DFT results

formula, space group, functional, result, expt.
SnVSe2, R-3m, HSE06, calculated VBM–CBM gap 0.00 eV, -
Na3UCl7, P1, r²SCAN+U, electron density-of-states effective mass 9.5 m_e; conduction-band effective DOS at 300 K 7.4e+20 cm⁻³; energy offset of the next same-spin conduction band 0.20 eV; ΔE from CBM to opposite-spin CBM 1.06 eV; hole effective mass mh* 39 m_e; mdh* 11 m_e, -
CaCrF5, Immm, r²SCAN+U, electron band mass 1.60 m_e, -
Mg3Ta2O8, C2/c, r²SCAN+SOC, magnitude of the valence-band spin splitting 0.00 meV; valence-band spin-splitting coefficient α 0.00 eV Å; SOC-induced conduction-band spin splitting 0.00 meV; spin-splitting coefficient αCB 0.00 eV Å, -
Sr4PdO6, R-3c, r²SCAN, electron band mass 3.30 m_e, -
Ca2Pt4InSb3, P-4m2, r²SCAN, average Bader volume per Ca atom 14.9 Å³; average Bader volume per Pt atom 26.2 Å³; average Bader volume per In atom 19.4 Å³; average Bader volume per Sb atom 23.0 Å³, -
LaMg2GeN, Cmcm, r²SCAN, imaginary dielectric function ε2 (interband only) at 3 eV 12; imaginary dielectric function ε2 (interband only) at 5 eV 9.6, -
Sr2CoCuN, P4/mmm, r²SCAN, imaginary dielectric function ε2 (interband only) at 3 eV 8.6; imaginary dielectric function ε2 (interband only) at 5 eV 3.6, -
orthorhombic perovskite CaCoO3, Pnma, r²SCAN+U, Fermi-level DOS projected onto Ca 3d orbitals (per eV per Ca atom) 0.003; Fermi-level DOS projected onto Co 3d orbitals (per eV per Co atom) 0.040; Fermi-level DOS projected onto O 2p orbitals (per eV per O atom) 0.043, -
PbNpO2(TeO3)2, C2/m, r²SCAN+rVV10, me*[010] 1.5 m_e; electron mass 4° off the c-axis 37 m_e, -
V2Ni6Cu, P4_2/mnm, r²SCAN, imaginary dielectric function ε2 (interband only) at 0.5 eV 57; imaginary dielectric function ε2 (interband only) at 0.75 eV 56; imaginary dielectric function ε2 (interband only) at 1 eV 55; imaginary dielectric function ε2 (interband only) at 1.25 eV 51; imaginary dielectric function ε2 (interband only) at 1.5 eV 46; imaginary dielectric function ε2 (interband only) at 2 eV 43, -
ScCo2Sn, Fm-3m, r²SCAN, real permittivity ε′ at 633 nm 11; imaginary part of the dielectric constant at a wavelength of 633 nm 17, -
Ca2Pt2AlSn3, Cm, r²SCAN, Fermi-level density of states 0.28 per eV per atom, -
LuAlO3, R-3c, r²SCAN shifted to the HSE06 gap, n(E ⊥ c) at 589 nm 1.98; real part of the refractive index for E ∥ c at 589 nm 1.94, "LuAlO3 (Pnma): refractive index = 1.94 (single crystal, at 365 nm, Ce-activated), refractive index = 1.94 (298 K, Ce-activated)"
NiPdCu2, P4/mmm, r²SCAN, L* value 84; color coordinate a* 0.00; color parameter b* 4; C*ab 4, -
SrPdAuGa2, P4/nmm, r²SCAN, hyperbolic window width 0.00 eV; ⟨ε2^inter⟩ (800–2500 nm) 43, -
Tl3TaSeS3, R3m, r²SCAN+rVV10, principal component of the electric field gradient at the thallium site -12.2 ×10²¹ V/m²; ηQ(Tl) 0.08; principal component of the electric field gradient at the tantalum site 1.14 ×10²¹ V/m²; ηQ(Ta) 0.00; magnitude of the Ta quadrupole coupling constant 87.7 MHz; Ta NQR frequency ν_NQR (highest line) 18.8 MHz, -
C18H48GeSi3Sn, R3, r²SCAN+rVV10, E_f -0.17 eV atom⁻¹, -
V3CrGa2C2, P3m1, r²SCAN, elastic constant C11 328 GPa; elastic constant C12 70.9 GPa; elastic constant C13 106 GPa; elastic constant C33 298 GPa; elastic constant C44 138 GPa; elastic constant C14 4.6 GPa, -
monoclinic CaFeO3, -, r²SCAN+U, elastic constant C44 104 GPa; elastic constant C55 89.3 GPa; elastic constant C66 85.5 GPa; elastic constant C15 -0.5 GPa; elastic constant C25 -0.2 GPa; elastic constant C35 0.3 GPa, -
AsF3, Pna2_1, HSE06, calculated minimum direct band gap 6.84 eV; calculated band gap including spin-orbit coupling 6.70 eV, -
NH4Zn(HPO4)(H2PO4), P21/c, r²SCAN+rVV10, bulk modulus B 31 GPa, -
Fr2AgBi, Cmcm, r²SCAN shifted to the HSE06 gap+SOC, refractive index extrapolated to infinite wavelength 2.92; clamped-ion dielectric permittivity ε(∞) 8.50; index of refraction at 589 nm 3.51; zero-frequency electronic birefringence Δn(0) 0.386; Δn at 589 nm 1.317; lowest photon energy with direct absorption coefficient α_dir ≥ 1 μm⁻¹ 1.24 eV, -
TiVAl2, I4/mmm, r²SCAN, E_f -0.38 eV atom⁻¹, -
CaRh2Zn3, P6/mmm, r²SCAN, imaginary dielectric function ε2 (interband only) at 3 eV 9.9; imaginary dielectric function ε2 (interband only) at 5 eV 5.6, -
cubic PbHfO3, Pm-3m, r²SCAN, principal component of the electric field gradient at the lead site 0.00 ×10²¹ V/m²; principal component of the electric field gradient at the hafnium site 0.00 ×10²¹ V/m²; principal component of the electric field gradient at the oxygen site -2.24 ×10²¹ V/m²; ηQ(O) 0.00; magnitude of the O quadrupole coupling constant 1.39 MHz; O NQR frequency ν_NQR (highest line) 0.416 MHz, -
Ba2PdAg, Fm-3m, r²SCAN, real permittivity ε′ at 633 nm 6.3; imaginary part of the dielectric constant at a wavelength of 633 nm 18, -
Cu5(NH3)4(CN)6, P2_1/c, r²SCAN+rVV10, "3d orbital population per Cu atom (occupied states) 9.6; copper 3d band centre (filled states only, valence band top at zero) -1.74 eV; 2p orbital population per C atom (occupied states) 2.6; carbon 2p band centre (filled states only, valence band top at zero) -4.36 eV; 2p orbital population per N atom (occupied states) 4.0; nitrogen 2p band centre (filled states only, valence band top at zero) -5.68 eV", -
Cs5AuP2, P6_3/mmc, r²SCAN+rVV10, electron band mass 0.42 m_e, -
CsVMoO6, P3, r²SCAN, E_above_hull 48 meV atom⁻¹; cohesive energy 5.43 eV atom⁻¹; density ρ 4.12 g/cm³, -
NiPdB, P2_1/m, r²SCAN, average Bader volume per Ni atom 9.9 Å³; average Bader volume per Pd atom 15.3 Å³; average Bader volume per B atom 6.3 Å³, -
ordered W5Ge0.5Si2.5, I422, r²SCAN, 5d orbital population per W atom (occupied states) 5.2; centre of gravity of the occupied W 5d states with respect to the Fermi energy -3.51 eV; 4s orbital population per Ge atom (occupied states) 1.2; centre of gravity of the occupied Ge 4s states with respect to the Fermi energy -11.20 eV; 4p orbital population per Ge atom (occupied states) 2.9; centre of gravity of the occupied Ge 4p states with respect to the Fermi energy -5.73 eV, -